* NbIrGe in Pnma, #62, under biaxial strain of +0.75% in the (001) plane: MACE-MPA-0 (machine-learned potential) energy relative to the unstrained structure 1.674 meV per atom, mean biaxial stress (tension positive) 2.219 GPa